compound & symmetry & system & experiment & theory & remark & result \\
\hline
cubic Li$_{3}$Ag & Fm$\bar{3}$m, no. 225 & - & - & BLYP & - & lowest optical phonon frequency at Γ (imaginary shown as negative) 156.7 1/cm \\
tetragonal BaSe$_{3}$ & P$\bar{4}$2$_{1}$m, no. 113 & under biaxial strain of +2.25% in the (001) plane & - & PET-OMAD-S (machine-learned potential) & - & lowest optical phonon frequency at Γ (imaginary shown as negative) 50.46 1/cm \\
Fe5SnN6 & C2/m & - & - & PET-OMat-S (machine-learned potential) & - & lowest optical phonon frequency at Γ (imaginary shown as negative) 88.21 1/cm \\
cubic ordered In$_{0.75}$Al$_{0.25}$P & P$\bar{4}$3m, no. 215 & under biaxial strain of +2.4% in the (001) plane & - & r2SCAN meta-GGA & - & lowest optical phonon frequency at Γ (imaginary shown as negative) 71.64 1/cm; relative permittivity ε$_{r}$ (electronic contribution, averaged over directions) 9.111 \\
stishovite (SiO$_{2}$) & - & [100]–[001] shear strain: +1.2% & unstrained SiO2 (amorphous): electronic permittivity = 2.25 & DFT-LDA & - & lowest optical phonon frequency at Γ (imaginary shown as negative) 216.3 1/cm; relative permittivity ε$_{r}$ (electronic contribution, averaged over directions) 3.421 \\
trigonal KTlI$_{2}$ & P$\bar{3}$m1, no. 164 & - & - & SevenNet-l3i5 (machine-learned potential) & - & lowest optical phonon frequency at Γ (imaginary shown as negative) 32.36 1/cm \\
ScIn2GaO6 & R3 & - & - & DFT (PBE) & - & lowest optical phonon frequency at Γ (imaginary shown as negative) 131.1 1/cm \\
tetragonal TiAgPt$_{2}$ & P4/mmm, no. 123 & - & - & PET-OMat-S (machine-learned potential) & - & lowest optical phonon frequency at Γ (imaginary shown as negative) 84.42 1/cm \\
O3-NaVS2 & R-3m & - & - & PET-OMat-S (machine-learned potential) & not the ground state & lowest optical phonon frequency at Γ (imaginary shown as negative) 134.3 1/cm \\
Co11Pd3 & P3m1 & - & - & EAM (force field) & - & lowest optical phonon frequency at Γ (imaginary shown as negative) 26.67 1/cm \\
KLaZr2O6 & P4/mmm & - & - & DFT (PBEsol) & - & lowest optical phonon frequency at Γ (imaginary shown as negative) -79.91 1/cm \\
cubic ordered Al$_{0.25}$In$_{0.75}$As & P$\bar{4}$3m, no. 215 & - & - & vdW-DF-C09 & - & lowest optical phonon frequency at Γ (imaginary shown as negative) 45.37 1/cm \\
WTeS & - & 2D sheet & - & Stillinger-Weber (force field) & - & lowest optical phonon frequency at Γ (imaginary shown as negative) 94.05 1/cm \\
NaLiBr2 & P4/mmm & on the lattice of NaLiCl2 & - & DFT (PBEsol) & - & lowest optical phonon frequency at Γ (imaginary shown as negative) 59.70 1/cm \\
tetragonal Cs$_{3}$CuF$_{5}$ & P4/mbm, no. 127 & - & - & MACE-MPA-0 (machine-learned potential) & - & lowest optical phonon frequency at Γ (imaginary shown as negative) -59.07 1/cm \\
MgSnN2 & P3m1 & -3% biaxial strain in the (0001) plane & - & r2SCAN+D3(BJ) & - & lowest optical phonon frequency at Γ (imaginary shown as negative) 118.3 1/cm \\
wurtzite AlN & P6$_{3}$mc, no. 186 & under uniaxial strain of +3% in the [11$\bar{2}$0] direction & unstrained AlN (P63mc): electronic permittivity = 4.6; unstrained AlN (wurtzite, P63mc): refractive index = 2.15 (300 K, infrared) & DFT (PBEsol) & - & lowest optical phonon frequency at Γ (imaginary shown as negative) 235.1 1/cm; relative permittivity ε$_{r}$ (electronic contribution, averaged over directions) 4.600; zero-frequency electronic refractive index (directional average) 2.145 \\
B32 LiAl & - & under uniaxial strain of +3% in the [001] direction & - & PET-OMAD-S (machine-learned potential) & - & lowest optical phonon frequency at Γ (imaginary shown as negative) 252.8 1/cm \\
trigonal BaInAs & P3m1, no. 156 & - & - & DFT (PBE) & - & lowest optical phonon frequency at Γ (imaginary shown as negative) 87.18 1/cm \\
Cd2SSe & P-4m2 & -1% uniaxial strain along [100] & - & Stillinger-Weber (force field) & - & lowest optical phonon frequency at Γ (imaginary shown as negative) 117.8 1/cm \\
Na2SbNbO6 & R-3 & - & - & DFT (PBEsol) & - & lowest optical phonon frequency at Γ (imaginary shown as negative) 73.35 1/cm; relative permittivity ε$_{r}$ (electronic contribution, averaged over directions) 4.704; zero-frequency electronic refractive index (directional average) 2.169; birefringence n$_{∥}$ − n$_{⊥}$ relative to the optic axis 0.009 \\
tetragonal SrCaTi$_{2}$O$_{6}$ & P4mm, no. 99 & - & - & DFT (PBEsol) & - & lowest optical phonon frequency at Γ (imaginary shown as negative) -49.56 1/cm; relative permittivity ε$_{r}$ (electronic contribution, averaged over directions) 6.014; zero-frequency electronic refractive index (directional average) 2.452; birefringence n$_{∥}$ − n$_{⊥}$ relative to the optic axis -0.084 \\
ZnSiO3 & Pnma & - & - & MACE-MPA-0 (machine-learned potential) & - & lowest optical phonon frequency at Γ (imaginary shown as negative) 125.2 1/cm \\
ε-TiH$_{2}$ & - & - & - & vdW-DF2 & - & lowest optical phonon frequency at Γ (imaginary shown as negative) 987.5 1/cm \\